Calculated properties

| formula | case | method | calculated band gap E$_g$ [eV] |
|---|---|---|---|
| ZrSSe | sheet | HSE06 hybrid DFT | 1.4 |